binary-encounter-Bethe (BEB) theory on Hartree-Fock orbitals with an ωB97M-V threshold gives gaseous CrCp(CO)(NO) (name: carbonyl(cyclopentadienyl)(nitrosyl)chromium) (remark: not checked against measurements; its ionization threshold is unsure; spin-contaminated) a Maxwellian electron-impact ionization rate coefficient at Te = 2 eV of 6.8e-16 m³/s, a Maxwellian electron-impact ionization rate coefficient at Te = 3 eV of 4.3e-15 m³/s, a Maxwellian electron-impact ionization rate coefficient at Te = 5 eV of 2.4e-14 m³/s and a Maxwellian electron-impact ionization rate coefficient at Te = 10 eV of 1.2e-13 m³/s.
binary-encounter-Bethe (BEB) theory on G0W0 levels//ωB97X-D3(BJ) gives gaseous SiH3(SH) (name: (sulfanyl)silane) (remark: not checked against measurements) a Maxwellian electron-impact ionization rate coefficient at Te = 2 eV of 2.4e-16 m³/s, a Maxwellian electron-impact ionization rate coefficient at Te = 3 eV of 2e-15 m³/s, a Maxwellian electron-impact ionization rate coefficient at Te = 5 eV of 1.4e-14 m³/s and a Maxwellian electron-impact ionization rate coefficient at Te = 10 eV of 6.8e-14 m³/s.
binary-encounter-Bethe (BEB) theory on G0W0 levels//ωB97X-D3(BJ) gives gaseous B(NH2)3 (name: triaminoborane) (remark: not checked against measurements) a Maxwellian electron-impact ionization rate coefficient at Te = 2 eV of 3.5e-16 m³/s, a Maxwellian electron-impact ionization rate coefficient at Te = 3 eV of 2.5e-15 m³/s, a Maxwellian electron-impact ionization rate coefficient at Te = 5 eV of 1.5e-14 m³/s and a Maxwellian electron-impact ionization rate coefficient at Te = 10 eV of 7.3e-14 m³/s.
binary-encounter-Bethe (BEB) theory on G0W0 levels//ωB97X-D3(BJ) gives gaseous ScOBr (name: bromooxoscandium) (remark: not checked against measurements) a Maxwellian electron-impact ionization rate coefficient at Te = 2 eV of 4.2e-16 m³/s, a Maxwellian electron-impact ionization rate coefficient at Te = 3 eV of 3.2e-15 m³/s, a Maxwellian electron-impact ionization rate coefficient at Te = 5 eV of 1.9e-14 m³/s and a Maxwellian electron-impact ionization rate coefficient at Te = 10 eV of 8.4e-14 m³/s.
binary-encounter-Bethe (BEB) theory on G0W0 levels//ωB97X-D3(BJ) gives gaseous MgPh2 (name: diphenylmagnesium) (remark: not checked against measurements) a Maxwellian electron-impact ionization rate coefficient at Te = 2 eV of 1.5e-15 m³/s, a Maxwellian electron-impact ionization rate coefficient at Te = 3 eV of 1e-14 m³/s, a Maxwellian electron-impact ionization rate coefficient at Te = 5 eV of 5.6e-14 m³/s and a Maxwellian electron-impact ionization rate coefficient at Te = 10 eV of 2.5e-13 m³/s.
binary-encounter-Bethe (BEB) theory on Hartree-Fock orbitals with an ωB97M-V threshold predicts that gaseous IrF (name: iridium monofluoride) (remark: not checked against measurements; its ionization threshold is unsure) has a Maxwellian electron-impact ionization rate coefficient at Te = 2 eV of 2.3e-16 m³/s, a Maxwellian electron-impact ionization rate coefficient at Te = 3 eV of 1.7e-15 m³/s, a Maxwellian electron-impact ionization rate coefficient at Te = 5 eV of 1e-14 m³/s and a Maxwellian electron-impact ionization rate coefficient at Te = 10 eV of 5e-14 m³/s.
binary-encounter-Bethe (BEB) theory on G0W0 levels//ωB97X-D3(BJ) gives gaseous SiMe3(NHSiMe3) (name: hexamethyldisilazane (HMDS)) (remark: not checked against measurements) a Maxwellian electron-impact ionization rate coefficient at Te = 2 eV of 6.2e-16 m³/s, a Maxwellian electron-impact ionization rate coefficient at Te = 3 eV of 5.4e-15 m³/s, a Maxwellian electron-impact ionization rate coefficient at Te = 5 eV of 3.8e-14 m³/s and a Maxwellian electron-impact ionization rate coefficient at Te = 10 eV of 2e-13 m³/s.
binary-encounter-Bethe (BEB) theory on G0W0 levels//ωB97X-D3(BJ) predicts that gaseous SbOBr2 (name: dibromooxoantimony) (remark: not checked against measurements) has a Maxwellian electron-impact ionization rate coefficient at Te = 2 eV of 4e-16 m³/s, a Maxwellian electron-impact ionization rate coefficient at Te = 3 eV of 3.4e-15 m³/s, a Maxwellian electron-impact ionization rate coefficient at Te = 5 eV of 2.2e-14 m³/s and a Maxwellian electron-impact ionization rate coefficient at Te = 10 eV of 1.1e-13 m³/s.
binary-encounter-Bethe (BEB) theory on G0W0 levels//ωB97X-D3(BJ) gives gaseous GaEtCl2 (name: dichloro(ethyl)gallium) (remark: not checked against measurements) a Maxwellian electron-impact ionization rate coefficient at Te = 2 eV of 2.7e-16 m³/s, a Maxwellian electron-impact ionization rate coefficient at Te = 3 eV of 2.7e-15 m³/s, a Maxwellian electron-impact ionization rate coefficient at Te = 5 eV of 1.9e-14 m³/s and a Maxwellian electron-impact ionization rate coefficient at Te = 10 eV of 1.1e-13 m³/s.
binary-encounter-Bethe (BEB) theory on G0W0 levels//ωB97X-D3(BJ) gives gaseous PtBr3 (name: platinum tribromide) (remark: not checked against measurements) a Maxwellian electron-impact ionization rate coefficient at Te = 2 eV of 6.5e-16 m³/s, a Maxwellian electron-impact ionization rate coefficient at Te = 3 eV of 5.2e-15 m³/s, a Maxwellian electron-impact ionization rate coefficient at Te = 5 eV of 3.2e-14 m³/s and a Maxwellian electron-impact ionization rate coefficient at Te = 10 eV of 1.5e-13 m³/s.
binary-encounter-Bethe (BEB) theory on G0W0 levels//ωB97X-D3(BJ) predicts that gaseous GeF4(NHMe2) (name: (dimethylamine)tetrafluorogermanium) (remark: not checked against measurements) has a Maxwellian electron-impact ionization rate coefficient at Te = 2 eV of 6.4e-17 m³/s, a Maxwellian electron-impact ionization rate coefficient at Te = 3 eV of 9.5e-16 m³/s, a Maxwellian electron-impact ionization rate coefficient at Te = 5 eV of 9.8e-15 m³/s and a Maxwellian electron-impact ionization rate coefficient at Te = 10 eV of 7.2e-14 m³/s.
binary-encounter-Bethe (BEB) theory on G0W0 levels//ωB97X-D3(BJ) predicts that gaseous NbOCl (name: chlorooxoniobium) (remark: not checked against measurements) has a Maxwellian electron-impact ionization rate coefficient at Te = 2 eV of 5.4e-16 m³/s, a Maxwellian electron-impact ionization rate coefficient at Te = 3 eV of 3.5e-15 m³/s, a Maxwellian electron-impact ionization rate coefficient at Te = 5 eV of 1.9e-14 m³/s and a Maxwellian electron-impact ionization rate coefficient at Te = 10 eV of 8.5e-14 m³/s.
binary-encounter-Bethe (BEB) theory on G0W0 levels//ωB97X-D3(BJ) gives gaseous GeMe3(iPr) (name: isopropyltrimethylgermane) (remark: not checked against measurements) a Maxwellian electron-impact ionization rate coefficient at Te = 2 eV of 5e-16 m³/s, a Maxwellian electron-impact ionization rate coefficient at Te = 3 eV of 4.4e-15 m³/s, a Maxwellian electron-impact ionization rate coefficient at Te = 5 eV of 3e-14 m³/s and a Maxwellian electron-impact ionization rate coefficient at Te = 10 eV of 1.6e-13 m³/s.
binary-encounter-Bethe (BEB) theory on G0W0 levels//ωB97X-D3(BJ) gives gaseous Mg(OMe)2 (name: dimethoxomagnesium) (remark: not checked against measurements) a Maxwellian electron-impact ionization rate coefficient at Te = 2 eV of 3.7e-16 m³/s, a Maxwellian electron-impact ionization rate coefficient at Te = 3 eV of 2.8e-15 m³/s, a Maxwellian electron-impact ionization rate coefficient at Te = 5 eV of 1.8e-14 m³/s and a Maxwellian electron-impact ionization rate coefficient at Te = 10 eV of 8.9e-14 m³/s.
binary-encounter-Bethe (BEB) theory on G0W0 levels//ωB97X-D3(BJ) gives gaseous GeH2(SMe2) (name: (dimethyl sulfide)dihydridogermanium) (remark: not checked against measurements) a Maxwellian electron-impact ionization rate coefficient at Te = 2 eV of 1e-15 m³/s, a Maxwellian electron-impact ionization rate coefficient at Te = 3 eV of 6.1e-15 m³/s, a Maxwellian electron-impact ionization rate coefficient at Te = 5 eV of 3.1e-14 m³/s and a Maxwellian electron-impact ionization rate coefficient at Te = 10 eV of 1.3e-13 m³/s.
binary-encounter-Bethe (BEB) theory on G0W0 levels//ωB97X-D3(BJ) predicts that gaseous nBu (name: butyl radical) (remark: not checked against measurements) has a Maxwellian electron-impact ionization rate coefficient at Te = 2 eV of 2.8e-16 m³/s, a Maxwellian electron-impact ionization rate coefficient at Te = 3 eV of 2.2e-15 m³/s, a Maxwellian electron-impact ionization rate coefficient at Te = 5 eV of 1.5e-14 m³/s and a Maxwellian electron-impact ionization rate coefficient at Te = 10 eV of 8e-14 m³/s.
binary-encounter-Bethe (BEB) theory on G0W0 levels//ωB97X-D3(BJ) gives gaseous Ir(CO)3 (name: tricarbonyliridium) (remark: not checked against measurements) a Maxwellian electron-impact ionization rate coefficient at Te = 2 eV of 7.2e-16 m³/s, a Maxwellian electron-impact ionization rate coefficient at Te = 3 eV of 4.4e-15 m³/s, a Maxwellian electron-impact ionization rate coefficient at Te = 5 eV of 2.3e-14 m³/s and a Maxwellian electron-impact ionization rate coefficient at Te = 10 eV of 1.1e-13 m³/s.
binary-encounter-Bethe (BEB) theory on G0W0 levels//ωB97X-D3(BJ) gives gaseous Mo(NMe2)4 (name: tetrakis(dimethylamido)molybdenum) (remark: not checked against measurements) a Maxwellian electron-impact ionization rate coefficient at Te = 2 eV of 3.7e-15 m³/s, a Maxwellian electron-impact ionization rate coefficient at Te = 3 eV of 1.8e-14 m³/s, a Maxwellian electron-impact ionization rate coefficient at Te = 5 eV of 8.1e-14 m³/s and a Maxwellian electron-impact ionization rate coefficient at Te = 10 eV of 3.5e-13 m³/s.
binary-encounter-Bethe (BEB) theory on G0W0 levels//ωB97X-D3(BJ) gives gaseous PdMe2(PMe3) (name: dimethyl(trimethylphosphine)palladium) (remark: not checked against measurements) a Maxwellian electron-impact ionization rate coefficient at Te = 2 eV of 1.5e-15 m³/s, a Maxwellian electron-impact ionization rate coefficient at Te = 3 eV of 9.2e-15 m³/s, a Maxwellian electron-impact ionization rate coefficient at Te = 5 eV of 4.9e-14 m³/s and a Maxwellian electron-impact ionization rate coefficient at Te = 10 eV of 2.2e-13 m³/s.
binary-encounter-Bethe (BEB) theory on G0W0 levels//ωB97X-D3(BJ) gives gaseous RhO3 (name: rhodium trioxide) (remark: not checked against measurements; spin-contaminated) a Maxwellian electron-impact ionization rate coefficient at Te = 2 eV of 9.4e-17 m³/s, a Maxwellian electron-impact ionization rate coefficient at Te = 3 eV of 1e-15 m³/s, a Maxwellian electron-impact ionization rate coefficient at Te = 5 eV of 8.3e-15 m³/s and a Maxwellian electron-impact ionization rate coefficient at Te = 10 eV of 5.1e-14 m³/s.
binary-encounter-Bethe (BEB) theory on G0W0 levels//ωB97X-D3(BJ) gives gaseous SnCpCl3 (name: trichloro(cyclopentadienyl)tin) (remark: not checked against measurements) a Maxwellian electron-impact ionization rate coefficient at Te = 2 eV of 6e-16 m³/s, a Maxwellian electron-impact ionization rate coefficient at Te = 3 eV of 5.2e-15 m³/s, a Maxwellian electron-impact ionization rate coefficient at Te = 5 eV of 3.5e-14 m³/s and a Maxwellian electron-impact ionization rate coefficient at Te = 10 eV of 1.8e-13 m³/s.
binary-encounter-Bethe (BEB) theory on G0W0 levels//ωB97X-D3(BJ) predicts that gaseous MeSH (name: methanethiol) (remark: not checked against measurements) has a Maxwellian electron-impact ionization rate coefficient at Te = 2 eV of 2.6e-16 m³/s, a Maxwellian electron-impact ionization rate coefficient at Te = 3 eV of 1.9e-15 m³/s, a Maxwellian electron-impact ionization rate coefficient at Te = 5 eV of 1.2e-14 m³/s and a Maxwellian electron-impact ionization rate coefficient at Te = 10 eV of 5.7e-14 m³/s.
binary-encounter-Bethe (BEB) theory on G0W0 levels//ωB97X-D3(BJ) gives gaseous MoH2F3 (name: trifluorodihydridomolybdenum) (remark: not checked against measurements) a Maxwellian electron-impact ionization rate coefficient at Te = 2 eV of 1e-16 m³/s, a Maxwellian electron-impact ionization rate coefficient at Te = 3 eV of 9.7e-16 m³/s, a Maxwellian electron-impact ionization rate coefficient at Te = 5 eV of 7.7e-15 m³/s and a Maxwellian electron-impact ionization rate coefficient at Te = 10 eV of 4.8e-14 m³/s.
binary-encounter-Bethe (BEB) theory on G0W0 levels//ωB97X-D3(BJ) predicts that gaseous Si(NMe2)3(NEtMe) (name: tris(dimethylamino)(ethylmethylamino)silane) (remark: not checked against measurements) has a Maxwellian electron-impact ionization rate coefficient at Te = 2 eV of 1.5e-15 m³/s, a Maxwellian electron-impact ionization rate coefficient at Te = 3 eV of 9.9e-15 m³/s, a Maxwellian electron-impact ionization rate coefficient at Te = 5 eV of 5.8e-14 m³/s and a Maxwellian electron-impact ionization rate coefficient at Te = 10 eV of 2.9e-13 m³/s.